DFT results

linear response in PBEsol gives ThRhP in I41md an electron-phonon coupling constant λ of 0.82.